Calculated properties

We ran LAK with a full core hole on r2SCAN geometries on an O atom (neighbours Zn at 1.94 Å (which has 4 O), In at 2.10 Å (6 O), In at 2.13 Å (6 O), In at 2.32 Å (6 O)) in amorphous phase of In-Ga-Zn-O with 2:1:3 cation stoichiometry (defect-free, quenched sample 1, 1 eV broadening, energy scale calibrated to ZnO's measured peak) (remark: such values missed their lab check; a learned potential made the glass) and found that its onset of the O K-edge absorption (where the cross-section reaches 0.25 Mb) is 531.98 eV, its centroid of the O K-edge absorption (over 528 to 548 eV) is 538.47 eV, its peak energy of the O K-edge absorption (1st of 3 peaks) is 533.5 eV, its peak energy of the O K-edge absorption (2nd of 3 peaks) is 539.2 eV and its peak energy of the O K-edge absorption (3rd of 3 peaks) is 544.8 eV.
When an O atom (neighbours Ga at 1.89 Å (which has 4 O), Ga at 1.92 Å (5 O), Ga at 1.94 Å (5 O)) in amorphous Ga-Zn mixed oxide with a molar Ga-to-Zn ratio of 5:1 (defect-free, quenched sample 7, 1 eV broadening, energy scale calibrated to ZnO's measured peak) is calculated with r2SCAN with a full core hole (remark: such values missed their lab check; a learned potential made the glass), the onset of the O K-edge absorption (where the cross-section reaches 0.25 Mb) is 532.76 eV, the centroid of the O K-edge absorption (over 528 to 548 eV) is 538.80 eV, the peak energy of the O K-edge absorption (1st of 3 peaks) is 534.1 eV, the peak energy of the O K-edge absorption (2nd of 3 peaks) is 539.2 eV and the peak energy of the O K-edge absorption (3rd of 3 peaks) is 545.2 eV.
When an O atom (of a hydroxyl; neighbours Ga at 1.90 Å (which has 4 O), In at 2.21 Å (6 O); H at 0.976 Å; 0.98 Å from the defect) at interstitial H (charge +1; as a hydroxyl; nearest metals Ga at 2.4 Å, Ga at 2.7 Å, In at 2.8 Å, Ga at 3.1 Å and Ga at 3.4 Å) in amorphous phase of In-Ga-Zn-O with 3:2:1 cation stoichiometry (1 eV broadening, energy scale calibrated to ZnO's measured peak) is calculated with r2SCAN with a full core hole (remark: such values missed their lab check; a learned potential made the glass), the onset of the O K-edge absorption (where the cross-section reaches 0.25 Mb) is 533.95 eV, the centroid of the O K-edge absorption (over 528 to 548 eV) is 539.31 eV, the peak energy of the O K-edge absorption (1st of 2 peaks) is 536.4 eV and the peak energy of the O K-edge absorption (2nd of 2 peaks) is 538.5 eV.
When an O atom (neighbours Ga at 1.87 Å (which has 4 O), Ga at 1.89 Å (4 O), Ga at 1.95 Å (5 O)) in amorphous Ga-Zn oxide (Ga:Zn = 2:1) (defect-free, quenched sample 4, 1 eV broadening, energy scale calibrated to ZnO's measured peak) is calculated with LAK with a full core hole on r2SCAN geometries (remark: such values missed their lab check; a learned potential made the glass), the onset of the O K-edge absorption (where the cross-section reaches 0.25 Mb) is 532.81 eV, the centroid of the O K-edge absorption (over 528 to 548 eV) is 538.59 eV, the peak energy of the O K-edge absorption (1st of 2 peaks) is 534.7 eV and the peak energy of the O K-edge absorption (2nd of 2 peaks) is 537.4 eV.
We ran r2SCAN with half a core hole on an O atom (neighbours Ga at 1.87 Å (which has 4 O), Zn at 1.97 Å (4 O), Zn at 2.07 Å (5 O), In at 2.36 Å (6 O)) in amorphous phase of In-Ga-Zn-O with 2:2:1 cation stoichiometry (defect-free, quenched sample 7, 1 eV broadening, energy scale calibrated to ZnO's measured peak) (remark: such values missed their lab check; a learned potential made the glass) and found that its onset of the O K-edge absorption (where the cross-section reaches 0.25 Mb) is 532.62 eV, its centroid of the O K-edge absorption (over 528 to 548 eV) is 538.60 eV and its peak energy of the O K-edge absorption (the only peak) is 537.0 eV.
When an O atom (neighbours Ga at 1.83 Å (which has 3 O), In at 2.03 Å (5 O), Zn at 2.10 Å (4 O); 3.14 Å from the defect) at an O vacancy (charge 0; the missing O was bonded to 1 In, 1 Ga and 1 Zn; nearest metals In at 1.6 Å, Ga at 1.7 Å, Zn at 1.8 Å, In at 3.7 Å and Zn at 4.0 Å) in low-density amorphous InGaZnO4 (4.75 g/cm³) (1 eV broadening, energy scale calibrated to ZnO's measured peak) is calculated with r2SCAN with a full core hole (remark: such values missed their lab check; a learned potential made the glass), the onset of the O K-edge absorption (where the cross-section reaches 0.25 Mb) is 530.68 eV, the centroid of the O K-edge absorption (over 528 to 548 eV) is 538.42 eV, the peak energy of the O K-edge absorption (1st of 3 peaks) is 531.5 eV, the peak energy of the O K-edge absorption (2nd of 3 peaks) is 536.7 eV and the peak energy of the O K-edge absorption (3rd of 3 peaks) is 539.4 eV.
When an O atom (neighbours In at 2.07 Å (which has 5 O), In at 2.07 Å (5 O), In at 2.09 Å (6 O)) in amorphous In-Ga mixed oxide with a molar In-to-Ga ratio of 2:1 (defect-free, quenched sample 6, 1 eV broadening, energy scale calibrated to ZnO's measured peak) is calculated with r2SCAN with half a core hole (remark: such values missed their lab check; a learned potential made the glass), the onset of the O K-edge absorption (where the cross-section reaches 0.25 Mb) is 531.38 eV, the centroid of the O K-edge absorption (over 528 to 548 eV) is 538.62 eV, the peak energy of the O K-edge absorption (1st of 4 peaks) is 533.2 eV, the peak energy of the O K-edge absorption (2nd of 4 peaks) is 538.1 eV, the peak energy of the O K-edge absorption (3rd of 4 peaks) is 543.4 eV and the peak energy of the O K-edge absorption (4th of 4 peaks) is 546.6 eV.
When an O atom (neighbours Ga at 1.84 Å (which has 4 O), Zn at 1.84 Å (3 O), Ga at 1.87 Å (4 O); 3.2 Å from the defect) at an O vacancy (charge +2; the missing O was bonded to 2 Ga and 1 Zn; nearest metals Ga at 1.8 Å, Zn at 1.9 Å, Ga at 2.7 Å, In at 3.1 Å and Zn at 3.1 Å) in amorphous In-Ga-Zn oxide (In:Ga:Zn = 1:3:6) (1 eV broadening, energy scale calibrated to ZnO's measured peak) is calculated with r2SCAN with half a core hole (remark: such values missed their lab check; a learned potential made the glass), the onset of the O K-edge absorption (where the cross-section reaches 0.25 Mb) is 532.69 eV, the centroid of the O K-edge absorption (over 528 to 548 eV) is 539.54 eV, the peak energy of the O K-edge absorption (1st of 4 peaks) is 535.4 eV, the peak energy of the O K-edge absorption (2nd of 4 peaks) is 537.5 eV, the peak energy of the O K-edge absorption (3rd of 4 peaks) is 540.5 eV and the peak energy of the O K-edge absorption (4th of 4 peaks) is 545.2 eV.
When an O atom (neighbours Ga at 1.92 Å (which has 6 O), In at 2.03 Å (4 O), In at 2.20 Å (6 O); 3.03 Å from the defect) at an O vacancy (charge 0; the missing O was bonded to 1 In and 2 Ga; nearest metals In at 1.3 Å, Ga at 1.6 Å, In at 3.5 Å, Ga at 3.5 Å and Ga at 3.5 Å) in amorphous In-Ga mixed oxide with a molar In-to-Ga ratio of 1:1 (1 eV broadening, energy scale calibrated to ZnO's measured peak) is calculated with r2SCAN with a full core hole (remark: such values missed their lab check; a learned potential made the glass; includes a lasting rearrangement of the glass), the onset of the O K-edge absorption (where the cross-section reaches 0.25 Mb) is 530.48 eV, the centroid of the O K-edge absorption (over 528 to 548 eV) is 538.42 eV, the peak energy of the O K-edge absorption (1st of 4 peaks) is 531.1 eV, the peak energy of the O K-edge absorption (2nd of 4 peaks) is 534.0 eV, the peak energy of the O K-edge absorption (3rd of 4 peaks) is 540.7 eV and the peak energy of the O K-edge absorption (4th of 4 peaks) is 543.8 eV.
When an O atom (neighbours Ga at 1.83 Å (which has 5 O), Ga at 1.83 Å (5 O), Ga at 2.04 Å (5 O)) in amorphous In-Ga mixed oxide with a molar In-to-Ga ratio of 1:5 (defect-free, quenched sample 3, 1 eV broadening, energy scale calibrated to ZnO's measured peak) is calculated with r2SCAN with half a core hole (remark: such values missed their lab check; a learned potential made the glass), the onset of the O K-edge absorption (where the cross-section reaches 0.25 Mb) is 532.80 eV, the centroid of the O K-edge absorption (over 528 to 548 eV) is 539.41 eV, the peak energy of the O K-edge absorption (1st of 3 peaks) is 535.4 eV, the peak energy of the O K-edge absorption (2nd of 3 peaks) is 540.6 eV and the peak energy of the O K-edge absorption (3rd of 3 peaks) is 544.4 eV.
We ran LAK with a full core hole on r2SCAN geometries on an O atom (of a hydroxyl; neighbours Ga at 1.97 Å (which has 4 O), Ga at 1.97 Å (5 O); H at 0.983 Å; 0.98 Å from the defect) at interstitial H (charge +1; as a hydroxyl; nearest metals Ga at 2.4 Å, Ga at 2.4 Å, Ga at 2.7 Å, In at 3.1 Å and Ga at 3.1 Å) in amorphous phase of In-Ga-Zn-O with 1:4:1 cation stoichiometry (1 eV broadening, energy scale calibrated to ZnO's measured peak) (remark: such values missed their lab check; a learned potential made the glass) and found that its onset of the O K-edge absorption (where the cross-section reaches 0.25 Mb) is 534.05 eV, its centroid of the O K-edge absorption (over 528 to 548 eV) is 539.61 eV, its peak energy of the O K-edge absorption (1st of 2 peaks) is 538.4 eV and its peak energy of the O K-edge absorption (2nd of 2 peaks) is 546.9 eV.
When an O atom (neighbours Zn at 1.97 Å (which has 4 O), In at 2.12 Å (6 O), In at 2.21 Å (6 O), In at 2.29 Å (3 O); 3.16 Å from the defect) at an O vacancy (charge 0; the missing O was bonded to 3 In; nearest metals In at 1.6 Å, In at 1.9 Å, In at 2.1 Å, In at 3.6 Å and In at 3.6 Å) in amorphous In-Zn mixed oxide with a molar In-to-Zn ratio of 5:1 (1 eV broadening, energy scale calibrated to ZnO's measured peak) is calculated with r2SCAN with half a core hole (remark: such values missed their lab check; a learned potential made the glass), the onset of the O K-edge absorption (where the cross-section reaches 0.25 Mb) is 531.61 eV, the centroid of the O K-edge absorption (over 528 to 548 eV) is 538.03 eV and the peak energy of the O K-edge absorption (the only peak) is 535.3 eV.
We ran r2SCAN with half a core hole on an O atom (neighbours Ga at 1.87 Å (which has 4 O), Ga at 1.88 Å (4 O), Ga at 1.91 Å (4 O)) in amorphous Ga-Zn mixed oxide with a molar Ga-to-Zn ratio of 1:2 (defect-free, quenched sample 3, 1 eV broadening, energy scale calibrated to ZnO's measured peak) (remark: such values missed their lab check; a learned potential made the glass) and found that its onset of the O K-edge absorption (where the cross-section reaches 0.25 Mb) is 533.28 eV, its centroid of the O K-edge absorption (over 528 to 548 eV) is 539.04 eV, its peak energy of the O K-edge absorption (1st of 2 peaks) is 537.2 eV and its peak energy of the O K-edge absorption (2nd of 2 peaks) is 545.9 eV.
When the mean spectrum of 8 random O atoms in amorphous In-Zn mixed oxide with a molar In-to-Zn ratio of 1:5 (defect-free, quenched sample 5, 1 eV broadening, energy scale calibrated to ZnO's measured peak) is calculated with LAK with a full core hole on r2SCAN geometries (remark: such values missed their lab check; a learned potential made the glass), the onset of the O K-edge absorption (where the cross-section reaches 0.25 Mb) is 531.85 eV, the centroid of the O K-edge absorption (over 528 to 548 eV) is 538.45 eV, the peak energy of the O K-edge absorption (1st of 2 peaks) is 534.7 eV and the peak energy of the O K-edge absorption (2nd of 2 peaks) is 537.3 eV.
When an O atom (neighbours In at 2.06 Å (which has 6 O), In at 2.06 Å (5 O), In at 2.20 Å (6 O)) in amorphous phase of In-Ga-Zn-O with 4:1:1 cation stoichiometry (defect-free, quenched sample 5, 1 eV broadening, energy scale calibrated to ZnO's measured peak) is calculated with r2SCAN with half a core hole (remark: such values missed their lab check; a learned potential made the glass), the onset of the O K-edge absorption (where the cross-section reaches 0.25 Mb) is 531.22 eV, the centroid of the O K-edge absorption (over 528 to 548 eV) is 538.24 eV, the peak energy of the O K-edge absorption (1st of 2 peaks) is 533.2 eV and the peak energy of the O K-edge absorption (2nd of 2 peaks) is 537.4 eV.
When an O atom (neighbours Ga at 1.86 Å (which has 4 O), In at 2.14 Å (6 O), Zn at 2.15 Å (5 O), In at 2.17 Å (6 O)) in amorphous phase of In-Ga-Zn-O with 3:1:1 cation stoichiometry (defect-free, quenched sample 8, 1 eV broadening, energy scale calibrated to ZnO's measured peak) is calculated with r2SCAN with a full core hole (remark: such values missed their lab check; a learned potential made the glass), the onset of the O K-edge absorption (where the cross-section reaches 0.25 Mb) is 532.56 eV, the centroid of the O K-edge absorption (over 528 to 548 eV) is 538.33 eV, the peak energy of the O K-edge absorption (1st of 2 peaks) is 534.6 eV and the peak energy of the O K-edge absorption (2nd of 2 peaks) is 538.1 eV.
When an O atom (neighbours Zn at 1.92 Å (which has 4 O), In at 2.06 Å (5 O), In at 2.18 Å (5 O), In at 2.59 Å (4 O); 3.6 Å from the defect) at an O vacancy (charge 0; the missing O was bonded to 2 In, 1 Ga and 1 Zn; nearest metals In at 1.7 Å, In at 1.9 Å, Zn at 2.6 Å, Ga at 3.2 Å and Ga at 3.3 Å) in amorphous phase of In-Ga-Zn-O with 5:1:3 cation stoichiometry (1 eV broadening, energy scale calibrated to ZnO's measured peak) is calculated with r2SCAN with a full core hole (remark: such values missed their lab check; a learned potential made the glass), the onset of the O K-edge absorption (where the cross-section reaches 0.25 Mb) is 530.89 eV, the centroid of the O K-edge absorption (over 528 to 548 eV) is 538.50 eV, the peak energy of the O K-edge absorption (1st of 4 peaks) is 534.0 eV, the peak energy of the O K-edge absorption (2nd of 4 peaks) is 537.6 eV, the peak energy of the O K-edge absorption (3rd of 4 peaks) is 540.5 eV and the peak energy of the O K-edge absorption (4th of 4 peaks) is 545.2 eV.
When an O atom (neighbours Zn at 1.89 Å (which has 4 O), Zn at 1.96 Å (4 O), Zn at 1.99 Å (4 O), Zn at 2.00 Å (4 O)) in amorphous Ga-Zn oxide (Ga:Zn = 1:5) (defect-free, quenched sample 1, 1 eV broadening, energy scale calibrated to ZnO's measured peak) is calculated with r2SCAN with half a core hole (remark: such values missed their lab check; a learned potential made the glass), the onset of the O K-edge absorption (where the cross-section reaches 0.25 Mb) is 532.34 eV, the centroid of the O K-edge absorption (over 528 to 548 eV) is 538.91 eV, the peak energy of the O K-edge absorption (1st of 2 peaks) is 535.3 eV and the peak energy of the O K-edge absorption (2nd of 2 peaks) is 543.4 eV.
We ran r2SCAN with half a core hole on an O atom (neighbours Ga at 1.89 Å (which has 5 O), Zn at 2.12 Å (5 O), In at 2.24 Å (6 O), In at 2.33 Å (6 O)) in amorphous In-Ga-Zn oxide (In:Ga:Zn = 2:3:1) (defect-free, quenched sample 3, 1 eV broadening, energy scale calibrated to ZnO's measured peak) (remark: such values missed their lab check; a learned potential made the glass) and found that its onset of the O K-edge absorption (where the cross-section reaches 0.25 Mb) is 531.77 eV, its centroid of the O K-edge absorption (over 528 to 548 eV) is 538.63 eV, its peak energy of the O K-edge absorption (1st of 2 peaks) is 533.3 eV and its peak energy of the O K-edge absorption (2nd of 2 peaks) is 538.6 eV.
We ran r2SCAN with half a core hole on an O atom (neighbours Ga at 1.81 Å (which has 4 O), Ga at 1.87 Å (6 O), Ga at 1.93 Å (5 O)) in amorphous In-Ga mixed oxide with a molar In-to-Ga ratio of 1:2 (defect-free, quenched sample 2, 1 eV broadening, energy scale calibrated to ZnO's measured peak) (remark: such values missed their lab check; a learned potential made the glass) and found that its onset of the O K-edge absorption (where the cross-section reaches 0.25 Mb) is 533.27 eV, its centroid of the O K-edge absorption (over 528 to 548 eV) is 539.77 eV, its peak energy of the O K-edge absorption (1st of 4 peaks) is 536.2 eV, its peak energy of the O K-edge absorption (2nd of 4 peaks) is 538.9 eV, its peak energy of the O K-edge absorption (3rd of 4 peaks) is 541.1 eV and its peak energy of the O K-edge absorption (4th of 4 peaks) is 543.3 eV.
When an O atom (neighbours Ga at 1.84 Å (which has 4 O), Ga at 1.86 Å (4 O), In at 2.12 Å (6 O)) in amorphous phase of In-Ga-Zn-O with 4:2:3 cation stoichiometry (defect-free, quenched sample 5, 1 eV broadening, energy scale calibrated to ZnO's measured peak) is calculated with r2SCAN with half a core hole (remark: such values missed their lab check; a learned potential made the glass), the onset of the O K-edge absorption (where the cross-section reaches 0.25 Mb) is 532.51 eV, the centroid of the O K-edge absorption (over 528 to 548 eV) is 539.19 eV, the peak energy of the O K-edge absorption (1st of 2 peaks) is 534.2 eV and the peak energy of the O K-edge absorption (2nd of 2 peaks) is 538.2 eV.
When an O atom (neighbours Zn at 1.96 Å (which has 4 O), Zn at 1.98 Å (4 O), Zn at 1.99 Å (4 O), In at 2.09 Å (5 O)) in amorphous In-Zn mixed oxide with a molar In-to-Zn ratio of 1:2 (defect-free, quenched sample 4, 1 eV broadening, energy scale calibrated to ZnO's measured peak) is calculated with r2SCAN with half a core hole (remark: such values missed their lab check; a learned potential made the glass), the onset of the O K-edge absorption (where the cross-section reaches 0.25 Mb) is 531.84 eV, the centroid of the O K-edge absorption (over 528 to 548 eV) is 538.95 eV, the peak energy of the O K-edge absorption (1st of 3 peaks) is 534.9 eV, the peak energy of the O K-edge absorption (2nd of 3 peaks) is 537.5 eV and the peak energy of the O K-edge absorption (3rd of 3 peaks) is 539.9 eV.
We ran LAK with a full core hole on r2SCAN geometries on an O atom (neighbours Zn at 1.97 Å (which has 4 O), Zn at 2.02 Å (4 O), In at 2.15 Å (5 O), In at 2.32 Å (5 O)) in amorphous In-Zn mixed oxide with a molar In-to-Zn ratio of 1:1 (defect-free, quenched sample 5, 1 eV broadening, energy scale calibrated to ZnO's measured peak) (remark: such values missed their lab check; a learned potential made the glass) and found that its onset of the O K-edge absorption (where the cross-section reaches 0.25 Mb) is 531.67 eV, its centroid of the O K-edge absorption (over 528 to 548 eV) is 538.02 eV, its peak energy of the O K-edge absorption (1st of 3 peaks) is 533.2 eV, its peak energy of the O K-edge absorption (2nd of 3 peaks) is 537.5 eV and its peak energy of the O K-edge absorption (3rd of 3 peaks) is 542.0 eV.
We ran r2SCAN with half a core hole on an O atom (neighbours Ga at 1.82 Å (which has 4 O), Ga at 1.84 Å (5 O), Ga at 2.08 Å (5 O)) in amorphous phase of In-Ga-Zn-O with 1:2:1 cation stoichiometry (defect-free, quenched sample 6, 1 eV broadening, energy scale calibrated to ZnO's measured peak) (remark: such values missed their lab check; a learned potential made the glass) and found that its onset of the O K-edge absorption (where the cross-section reaches 0.25 Mb) is 532.95 eV, its centroid of the O K-edge absorption (over 528 to 548 eV) is 539.46 eV, its peak energy of the O K-edge absorption (1st of 2 peaks) is 537.2 eV and its peak energy of the O K-edge absorption (2nd of 2 peaks) is 545.2 eV.